Simulation summary

Task: estimate the r²SCAN result for BaMgIrIn2 in P4/mmm.
Answer: 5p orbital population per Ba atom (occupied states) 5.9, barycentre of the filled part of the Ba 5p band referenced to the Fermi energy -14.38 eV, 5d orbital population per Ir atom (occupied states) 8.3, barycentre of the filled part of the Ir 5d band referenced to the Fermi energy -2.93 eV, 5s orbital population per In atom (occupied states) 1.4 and barycentre of the filled part of the In 5s band referenced to the Fermi energy -5.79 eV

Q: What does r²SCAN give for Sc₆Bi₂As in P6̄2m, no. 189 (remark: metallic, and in good metals electrons carry most of the heat)?
A: The Pugh's ductility index (B/G) is 1.56, the longitudinal speed of sound is 4.84 km s⁻¹, the transverse sound velocity is 2.85 km s⁻¹, the mean acoustic wave velocity is 3.16 km s⁻¹, the θ_Debye is 331 K and the κ_L,min is 0.73 W/m-K.

Q: What does r²SCAN give for MgGaSn in P1̄, no. 2?
A: The interband part of Im ε(ω) at a photon energy of 3 eV is 15 and the interband part of Im ε(ω) at a photon energy of 5 eV is 3.4.

Q: What does r²SCAN give for Ti₂V₃B₆ in Cmmm, no. 65?
A: The principal component of the electric field gradient at the titanium site is -0.83 ×10²¹ V/m², the Ti quadrupolar asymmetry parameter η_Q is 0.42, the magnitude of C_Q(Ti) is 4.96 MHz and the maximum titanium nuclear quadrupole resonance (NQR) frequency is 1.04 MHz.